Calculated properties

| crystal | space group | system | method | remark | change in relaxed ideal work of fracture per Zn atom (energy at the new surface minus that in the bulk, negative if embrittling) [eV] | relative change in relaxed work of separation with respect to the pure crystal [%] |
|---|---|---|---|---|---|---|
| Al | Fm-3m | cleavage through a sheet of Zn on Al sites in the (111) plane, 3.63 Zn per nm² or 1 per 4 primitive cells of the plane, neutral cell, cut between atomic planes 2.30 Å apart | r2SCAN+rVV10 on r2SCAN geometries | the same calculation in r2SCAN missed its lab check | -0.07 | -1.8 |